Calculated properties

formula, space group, system, method, atomic volume [Å3/atom]
CuAgAl2O4, "R-3m, rhombohedral", 1 + 1 superlattice, MACE-MPA-0 (machine-learned potential), 11
HfFeAg4, "F-43m, cubic", -, HISS, 18
PbMgSeTe, "P63mc, hexagonal", -, PET-OMat-S (machine-learned potential), 33
Mo2C, P-3m1, -, DFT-HSE06, 12
ordered HgSn0.5Ge0.5P2, "I-4, tetragonal", -, DFT-PBEsol, 24
Al2AsP, P-6m2, 3 + 3 superlattice, DFT-HSE06, 17
ordered Mo0.5W0.5Ge2, "Cmme, orthorhombic", 2 + 2 superlattice, DFT-r2SCAN, 15
Cu2AlGaS4, I-4, 1 + 1 superlattice, BEEF-vdW, 19
ordered GaTe0.5S0.5, "P63mc, hexagonal", -, rev-vdW-DF2, 26
ordered W0.5Mo0.5PBr, "P3m1, trigonal", -, r2SCAN+rVV10, 19
MgZrCo2Ni2, "Imm2, orthorhombic", 1 + 1 superlattice, rVV10, 14
RuCoCuGa, "P4mm, tetragonal", -, PET-OMat-S (machine-learned potential), 13